Computed values

1. Sc2AgGa in Fm-3m, #225, neutral C in an interstitial position, 32-atom cell, μi = μi(pure element): r2SCAN+SOC (remark: doubtful: it includes the strain energy of another functional's geometry) ΔEf 0.24 eV
2. thortveitite-type Ca2As2O7: DFT-HSE06 calculated band gap 5.76 eV
3. hexagonal InGaO3, H dopant on an O site (3-fold site), 1 in every 18 substituted: DFT-HSE06 calculated max. energy gap near EF 3.439 eV, calculated HOMO-LUMO energy gap ΔEHL 0.000 eV; vs expt.: undoped InGaO3 (β-Ga2O3 type, C2/m): band gap 3.3 eV (approximate)
4. CaCu4Zn2 in I4/mmm, (101) surface, 3.9 Å film: DFT-HSE06 (remark: doubtful: it includes the strain energy of another functional's geometry) γ_surf 1.20 J m-2
5. HfTiN in P3m1, #156, S dopant on a N site, 1 in every 9 substituted: DFT-PBEsol substitution energy E_sub 1.28 eV
6. Sr2RhAuN in P4/mmm, C substituting for N, 1 in 6: DFT-PBEsol average DOS within approximately ±0.4 eV of the Fermi level 0.377 states/eV per atom
7. Cu2Al4AsPSe4 in C222: rSCAN hole conductivity effective mass (directional harmonic mean) 0.493 m₀
8. Ti3W3Al2C4 in P3m1, #156, Mo dopant on a Ti site (site 3 of 3), 11.1% Mo-doped: MVS average DOS within approximately ±0.4 eV of the Fermi level 0.419 states/eV per atom
9. Ag2CdSiS3Te in Cm, #8, (010) facet, 7.9 Å thick layer: PET-OMat-S (machine-learned potential) γ_surf 0.24 J m-2
10. Rb2ScInBr6 in R-3, #148, neutral native In interstitial, 30-atom cell, μi = μi(pure element): DFT-HSE06 ΔEf 1.88 eV
11. ZrPdIn2 in Cmcm: DFT-PBEsol ΘD (elastic) 244.2 K
12. RuIr3 in I4/mmm, Fe substituting for Ir (site 2 of 2), 1 in 24: TM (remark: doubtful) cell spin magnetic moment 2.498 Bohr magnetons